1. substitutional O on the N site at the 180° domain wall lying in the (11-20) plane of wurtzite GaN, armchair inversion domain boundary, charge state +1, one defect per 114 Å² of wall area: HSE06 on r2SCAN+rVV10 geometries (remark: not checked against measurements; uncorrected for its images' field, which can attract the wall) binding energy of the defect to the domain wall, positive for attraction 0.167 eV, magnitude of ΔE between the domains on either side of the wall 0.000 eV
2. V_O at the 180° (010) DW in polar o-phase HfO2 (Pca2_1), defect of charge +1 at the 4-coordinated O site (0.25, 0.25, 0.25) in paraelectric parent coordinates, one per 53 Å² of wall, tetragonal pattern unreversed, polar layers unshifted: r2SCAN+rVV10 (remark: not checked against measurements; uncorrected for its images' field, which can attract the wall) binding energy of the defect to the domain wall, positive for attraction 0.477 eV, magnitude of ΔE between the domains on either side of the wall 0.000 eV